Simulation summary

PBEsol on HSE06 geometries gives a defect pair of Fe at the Ga position and a N vacancy (Fe_Ga–V_N) in wurtzite gallium nitride (charge +3, spin 5/2, about C3v symmetry, nucleus: N with 4 Ga at 1.99 to 2.08 Å and 1 Fe at 2.33 Å, 2.33 Å from the atom with the most spin) an a_iso(¹⁴N) of 5.73 MHz, an axial part b of the ¹⁴N hyperfine interaction (A∥ = a_iso + 2b) of 1.16 MHz, an e²Qq/h (¹⁴N) of 1.01 MHz and an integrated spin magnetization in the atom's Voronoi volume of 0.143 electrons.
DD-PBE0 on HSE06 geometries gives a defect pair of Mg at the Si position and O at the N position (Mg_Si–O_N) in β-silicon nitride (space group P63/m) (charge 0, spin 1/2, on the N site with 3 Si at a mean 1.74 Å, about C1 symmetry, nucleus: N with 2 Si at 1.74 Å and 1 Mg at 2.00 Å, with the most spin) an a_iso(¹⁴N) of 23.1 MHz, an axial part b of the ¹⁴N hyperfine interaction (A∥ = a_iso + 2b) of 36.0 MHz, an e²Qq/h (¹⁴N) of 4.89 MHz and an integrated spin magnetization in the atom's Voronoi volume of 0.740 electrons.
HSE06 hybrid DFT predicts that Al on N's site in wurtzite AlN (space group P63mc) (charge +3, spin 1/2, about C1 symmetry, nucleus: N with 4 Al at 1.83 to 1.93 Å, 2.82 Å from the atom with the most spin) (remark: this charge is never the stable one) has an a_iso(¹⁴N) of 16.6 MHz, an axial part b of the ¹⁴N hyperfine interaction (A∥ = a_iso + 2b) of 2.62 MHz, an e²Qq/h (¹⁴N) of -0.28 MHz, a quadrupole asymmetry parameter of 0.68, an integrated spin magnetization in the atom's Voronoi volume of 0.058 electrons and a s-orbital spin population in the atom's PAW sphere of 0.006 electrons.